Compound, Space group, Case, Functional, Remark, Result
Hf3In2Ru, No. 123, -, TM, -, density of states within about 0.2 eV of the Fermi energy 0.680 states/eV per atom
Y2ZrN3, P-3m1, at 16 GPa, MS-B86bl, -, density of states within about 0.2 eV of the Fermi energy 0.172 states/eV per atom
Co5Pd, No. 164, -, HSE, "doubtful: the run may have ended in a false, metastable or unconverged electronic or spin state", density of states within about 0.2 eV of the Fermi energy 0.505 states/eV per atom; spin polarization ratio near the Fermi energy -55.47 %; maximum site-projected spin moment 2.139 μB
AuTi3, No. 123, +2% biaxial strain in the (001) plane, BEEF-vdW, -, density of states within about 0.2 eV of the Fermi energy 0.986 states/eV per atom; mean Fermi velocity ⟨vF⟩ 2.318 10⁵ m/s; strain energy per atom 1.198 meV/atom; average in-plane stress (tensile positive) 0.839 GPa
MoSi2-type AlAu2, -, +2% biaxial strain in the (110) plane, LDA, -, density of states within about 0.2 eV of the Fermi energy 0.224 states/eV per atom; mean Fermi velocity ⟨vF⟩ 11.84 10⁵ m/s; average in-plane stress (tensile positive) 2.988 GPa
AuSiTa2, No. 123, -, rSCAN, -, density of states within about 0.2 eV of the Fermi energy 0.474 states/eV per atom; mean Fermi velocity ⟨vF⟩ 4.746 10⁵ m/s
AlSc2Zn, No. 123, "+3% biaxial strain in the (110) plane, other dimensions held", GGA-PBEsol, -, density of states within about 0.2 eV of the Fermi energy 0.675 states/eV per atom; mean Fermi velocity ⟨vF⟩ 3.404 10⁵ m/s; strain energy per atom 20.16 meV/atom; average in-plane stress (tensile positive) 5.414 GPa
Cu2SnS3, Imm2, -2% biaxial strain in the (001) plane, r²SCAN, -, density of states within about 0.2 eV of the Fermi energy 0.036 states/eV per atom; strain energy per atom 4.287 meV/atom; average in-plane stress (tensile positive) -1.749 GPa